compound	space group	theory	bulk elastic modulus [GPa]
Ag2CdSiSe3S	Cm	r2SCAN	55